[r²SCAN] CaP2S6 in C2/c: formation energy = -0.69 eV/atom
[r²SCAN] Au₂AgGa in P4/mmm: states at Fermi level with spin-orbit coupling = 0.26 per eV per atom
[r²SCAN] Ta10Nb3 in P-1: calculated band gap = 0.00 eV
[r²SCAN+rVV10] CsBePaS4 in P21/m: mean Bader charge (Cs) = 0.83 e, mean Bader charge (Be) = 1.66 e, mean Bader charge (Pa) = 2.36 e, mean Bader charge (S) = -1.22 e
[r²SCAN+U+rVV10 shifted to the HSE06 gap] hexagonal RbMnCl3 in P63/mmc: refractive index at long wavelengths = 1.73, electronic permittivity = 3.01, refractive index at 589 nm = 1.76, birefringence at long wavelengths = 0.008, birefringence at 589 nm = 0.008, Abbe number = 40 [measured: refractive index = 1.6879 (hexagonal, at 629 nm, in the basal plane)]
[r²SCAN] La5In2Bi in I4/mcm: volume = 33.6 Å³/atom
[r²SCAN] TaSn in P2₁3: states at the Fermi level per eV per atom of its element (Ta 5d) = 0.55, states at the Fermi level per eV per atom of its element (Sn 5s) = 0.012, states at the Fermi level per eV per atom of its element (Sn 5p) = 0.099
[r²SCAN] ZrTiNi₄ in F-43m: states at the Fermi level per eV per atom of its element (Zr 4d) = 0.95, states at the Fermi level per eV per atom of its element (Ti 3d) = 1.73, states at the Fermi level per eV per atom of its element (Ni 3d) = 0.69
[r²SCAN] SrAg₃Cd₂ in P6/mmm: states at the Fermi level = 0.33 per eV per atom
[r²SCAN+rVV10] Cs₂CuScI₆ in Fm-3m: electron density of states mass = 1.2 m_e, effective density of conduction states at 300 K = 3.3e+19 per cm³, distance to the next conduction band = 0.04 eV, hole mass = 0.97 m_e, hole density of states mass = 6.9 m_e, effective density of valence states at 300 K = 4.6e+20 per cm³
[r²SCAN] ZnMoO₄ in C2/m: energy above hull = 14 meV/atom, cohesive energy = 5.05 eV/atom, density = 4.66 g/cm³ [measured: ZnMoO4 (P-1): density = 4.34 g/cm³]
[r²SCAN] Ta₅W₃ in P4/mmm: permittivity at 633 nm (ε1) = 1.7, permittivity at 633 nm (ε2) = 20
[r²SCAN] PdZn₂Al in P6₃/mmc: unscreened plasma energy of free electrons = 6.90 eV, least unscreened plasma energy over polarisations = 5.63 eV, lowest plasmon = 14.98 eV, plasmonic quality −ε1/ε2 at 633 nm = 0.01, sunlight absorbed by an opaque piece = 37 %, daylight through a 10 nm film = 28 %
[r²SCAN shifted to the HSE06 gap] TlHgO(PO₄) in C2/c: refractive index at 589 nm (at 13° from a) = 1.91, refractive index at 589 nm (at 11° from c) = 2.02, refractive index at 589 nm (along b) = 2.11
[r²SCAN] Na₅OsO₆ in C2/m: gap slope with pressure = -4.7 meV/GPa, calculated gap slope with log volume = 0.31 eV, calculated least direct gap slope with log volume = 0.25 eV, log moment slope with log volume = 0.19, hydrostatic bulk modulus = 65.3 GPa
[r²SCAN] Nb₆MoRh in Pm-3: states at the Fermi level per eV per atom of its element (Nb 4d) = 0.73, states at the Fermi level per eV per atom of its element (Mo 4d) = 0.82, states at the Fermi level per eV per atom of its element (Rh 4d) = 0.38
[r²SCAN+rVV10] In₄SnSe₇ in Pc: elastic constant (C11) = 56.2 GPa, elastic constant (C12) = 16.5 GPa, elastic constant (C13) = 11.8 GPa, elastic constant (C22) = 41.6 GPa, elastic constant (C23) = 11.9 GPa, elastic constant (C33) = 43.8 GPa
[r²SCAN+U] RbPb₂CeCl₈ in P2/m: field gradient Vzz (Rb) = 1.98 ×10²¹ V/m², field gradient's asymmetry (Rb) = 0.25, quadrupole coupling size (Rb) = 6.40 MHz, highest NQR line (Rb) = 3.23 MHz, field gradient Vzz (Pb) = -9.89 ×10²¹ V/m², field gradient's asymmetry (Pb) = 0.92
[r²SCAN] Y₂NiPt in Pmn2₁: interband ε2 (3 eV) = 10, interband ε2 (5 eV) = 6.8
[r²SCAN] YPtAu2 in Cmcm: states at the Fermi level = 0.32 per eV per atom
[r²SCAN+rVV10] C₂H₉N₄NaO₃S in P-1: electrons per atom (filled shells, C 2p) = 2.7, band centre from the valence band top (filled shells, C 2p) = -5.85 eV, electrons per atom (filled shells, O 2p) = 5.0, band centre from the valence band top (filled shells, O 2p) = -4.13 eV, electrons per atom (filled shells, N 2p) = 3.1, band centre from the valence band top (filled shells, N 2p) = -4.91 eV
[r²SCAN] Co₃Al₂Si in P4/mmm: absorption of a small sphere in water (400 to 700 nm) = 16 μm²/μm³, absorption of a small sphere in water (700 to 1350 nm) = 10 μm²/μm³
[r²SCAN] Zr₄NbC₄ in I4/m (remark: metallic, and in good metals electrons carry most of the heat): bulk over shear modulus = 1.54, longitudinal sound speed = 7.47 km/s, transverse sound speed = 4.41 km/s, mean sound speed = 4.88 km/s, Debye temperature = 602 K, minimum lattice thermal conductivity = 1.6 W/(m K)
[r²SCAN+U shifted to the HSE06 gap] Cu₂MnPaO₆ in P1: onset of direct absorption at 1 per μm = 3.06 eV, calculated onset above band gap = 0.10 eV, onset of direct absorption at 10 per μm = 3.10 eV, direct absorption at 589 nm = 0.00 per μm, efficiency of an ideal solar cell 0.5 μm thick by direct absorption = 3.8 %